the first transition state in the aqueous cleavage of the Si-H bond of SiH2(GeH3)-H (a cluster model of SiGe) by HF2⁻ (3 further explicit waters, etchant at 1 mol/L, associative path; at this point: Si-F forms) was studied in B3LYP-D4/C-PCM, where its Si-H distance (bond to the leaving group) equals 1.482 Å, its magnitude of the imaginary frequency equals 113 cm-1, its Si-F distance (forming bond) equals 2.147 Å and its angle between the forming bond and the bond to the leaving group equals 82 degrees. Within ωB97X-D3(BJ), gaseous SiH2(py)⁻ (doublet, anion of: dihydrido(pyridine)silicon) is found to have a Si-H distance (center to ligand) of 1.540 Å, a Si-N distance of 1.867 Å, a H-Si-H angle of 94 degrees and a H-Si-N angle of 96 degrees. the formation of CH3SiH2SiH3 from SiH3CH3 and SiH2 via gas-phase insertion was studied in ωB97X-D3(BJ), where its Si-H distance (broken bond, in the product) equals 3.17 Å, its Si-H Mayer bond order (broken bond, in the product) equals 0.00, its Si-Si distance (new bond in the product) equals 2.33 Å, its Si-Si Mayer bond order (new bond in the product) equals 0.95, its Si-H distance (new bond in the product) equals 1.49 Å and its Si-H Mayer bond order (new bond in the product) equals 0.95. Within B3LYP-D4/C-PCM, the intermediate in the aqueous oxidation of the Si-H bond of SiH(SiH3)2-H (a cluster model of silicon) by HO2⁻ (3 further explicit waters, etchant at 1 mol/L, multistep oxidation; at this point: adduct) is found to have a Si-H distance (bond to the leaving group) of 1.563 Å, a Si-O distance (new bond) of 1.988 Å and an angle between the new bond and the bond to the leaving group of 175 degrees. Within ωB97X-D3(BJ), the SiHCl3 + SiH4 → SiH3SiCl3 + H2 silylation transition state in the gas phase (singlet path) is found to have a Si-H distance (shorter breaking bond) of 1.64 Å, a Si-H Mayer bond order (shorter breaking bond) of 0.54, a Si-H distance (longer breaking bond) of 1.83 Å, a Si-H Mayer bond order (longer breaking bond) of 0.28, a Si-Si distance (forming bond) of 2.58 Å and a Si-Si Mayer bond order (forming bond) of 0.55. the reactant complex of the gas-phase oxidative addition CoCp(CO) + SiH2Cl2 → CoH(SiHCl2)Cp(CO) (triplet) was studied in ωB97X-D3(BJ), where its Si-H distance (bond that the reaction breaks) equals 1.47 Å, its Si-H Mayer bond order (bond that the reaction breaks) equals 0.94, its Co-Si distance (bond that the reaction forms) equals 3.43 Å, its Co-Si Mayer bond order (bond that the reaction forms) equals 0.04, its Co-H distance (bond that the reaction forms) equals 3.30 Å and its Co-H Mayer bond order (bond that the reaction forms) equals 0.00. Within ωB97X-D3(BJ), the gas-phase ligand exchange SiH3N(CH3)2 + AlH3 → SiH4 + AlH2(N(CH3)2) is found to have a Si-H distance (new bond in the first product) of 1.48 Å, a Si-H Mayer bond order (new bond in the first product) of 0.96, a Hirshfeld charge on the Si in the first product of 0.29 e, a Al-N distance (new bond in the second product) of 1.77 Å, a Al-N Mayer bond order (new bond in the second product) of 1.20 and a Hirshfeld charge on the Al in the second product of 0.49 e. Within B3LYP-D4/C-PCM, the third transition state in the aqueous oxidation of the Si-H bond of Si(SiH3)2(OH)-H (a cluster model of silicon) by peracetic acid (3 further explicit waters, etchant at 1 mol/L, multistep oxidation; at this point: H-O forms, Si-H breaks, O-O breaks and 3 H transfers) is found to have a Si-H distance (bond to the leaving group) of 1.591 Å and a magnitude of the imaginary frequency of 587 cm-1.